First-principles data

compound; symmetry; system; method; remark; result
monoclinic Al2Cu2TeS3; C2; vanadium incorporated on the Cu sublattice; r²SCAN with HSE06 band edges; -; "zero phonon line (hole capture at charge 0) 1.69 eV; relaxation energy (hole capture at charge 0) 0.54 eV; mean phonon energy (hole capture at charge 0) 26 meV; lower bound on the Huang Rhys factor (hole capture at charge 0) 21.2; classical barrier to nonradiative capture (hole capture at charge 0) 0.61 eV; emission peak if radiative (hole capture at charge 0) 1.15 eV"
carborundum; -; Ru_i diffusion, 3C, q=+2; CCSD(T) embedded in RPA+; this method missed its lab check; migration barrier (in all three dimensions) 3.56 eV
monoclinic CoLiF4; P21/c; (11-1)-oriented surface, terminated by F over LiCoF2; r²SCAN+U; -; outer atoms move out from slab middle (F) -0.04 Å
hexagonal AuBaP; P63/mmc; (0001)-oriented surface, terminated by half a plane of AuP over Ba; r²SCAN+rVV10; -; surface energy 1.23 J/m2
tetragonal ZnCdMg6O8; P4/mmm; In incorporated on the Cd sublattice, under the most favorable growth conditions for the defect; r²SCAN with HSE06 band edges; further charges may be stable; formation energy with Fermi level in mid gap -0.27 eV
CH4LiO3P; P21/c; -; hybrid DFT (HSE06); -; calculated layer band gap 7.00 eV
orthorhombic NbCu3Se2S2; Cmm2; N incorporated on the Se sublattice; r²SCAN with HSE06 band edges; further charges may be stable; "unpaired electrons (charge 0) 1; unpaired electrons (charge -1) 0.00"
orthorhombic manganese monoboride; Cmcm; neutral B vacancy defect, B-rich conditions; DFT (r2SCAN); -; "unrelaxed formation energy 2.26 eV; change of net moment 0.9 μB"